rev-vdW-DF2 predicts that FrTl2Cl3 in I4/mmm has a hole effective mass (harmonic mean over directions) of 0.879 m0. r2SCAN predicts that CsHgBiF6 in P312 (remark: doubtful) has a hole effective mass (harmonic mean over directions) of 5.309 m0. r2SCAN gives Ba2BiNbO6 in C2/m (remark: doubtful) a hole effective mass (harmonic mean over directions) of 0.390 m0. r2SCAN predicts that KSrBr3 in Cmcm has a hole effective mass (harmonic mean over directions) of 1.383 m0.